rhombohedral diantimony trisulfide (Sb₂S₃) (No. 167), under 1.5 GPa by LDA → effective mass of electrons 0.26 mₑ